Calculated properties

| compound | symmetry | system | theory | result |
|---|---|---|---|---|
| Hf | P63/mmc | Cr on Hf's site | r²SCAN | Cr site moment, m(Cr) 3.58 μ_B; relaxation volume ΔV_rel -5.9 Å³; nearest Cr–Hf separation 3.09 Å |
| intermetallic TiAl3 | No. 139 | Cr diffusion by exchange with a vacancy, Cr substituting for Al together with an Al vacancy as the initial state, whose lowest-energy solute-vacancy complex places Cr on an Ti site | PBEsol on r²SCAN geometries | magnetic moment of Cr in the lowest-energy state 1.45 μ_B |
| MoN (molybdenum nitride) | No. 62 | Cr(Mo) center | PBEsol on r²SCAN geometries | Cr site moment, m(Cr) 0.69 μ_B |
| W2C (tungsten carbide) | No. 162 | Cr diffusion by exchange with a vacancy, substitutional on the W site, paired with V_W | PBEsol on r²SCAN geometries | magnetic moment of Cr in the lowest-energy state 0 μ_B |
| NiSi (nickel silicide) | No. 62 | one added atom of chromium, kick-out configuration on an Ni site | PBEsol on r²SCAN geometries | Cr site moment, m(Cr) 0.38 μ_B |
| MoP | P-6m2 | Cr migration by the vacancy mechanism, on Mo's site, paired with a vacancy of Mo | PBEsol on r²SCAN geometries | magnetic moment of Cr at the transition state 0 μ_B |